Computed values

1. (0001)-oriented hexagonal gadolinium oxide surface, film thickness 5.8 Å: PBEsol EA 2.92 eV [measured: Gd2O3 (Ia-3): electron affinity = 2.5 eV]
2. (001)-oriented scheelite thorium germanate surface, film thickness 8.6 Å: r2SCAN specific surface energy 1.08 J m⁻²